HSE06 gives Ag$_5$Sn$_3$ [C2/m, #12] a formation enthalpy of 0.08 eV atom⁻¹.
r²SCAN predicts that LuFeSi [P$\bar{6}$2m, #189] (remark: doubtful) has a formation enthalpy of -0.54 eV atom⁻¹.
LDA predicts that UTi$_2$ [Fd$\bar{3}$m, #227] (remark: doubtful: it includes the strain energy of another functional's geometry) has a formation enthalpy of 0.34 eV atom⁻¹.
rVV10 predicts that AsCl$_5$ [P2$_1$/c, #14] has a formation enthalpy of -0.59 eV atom⁻¹.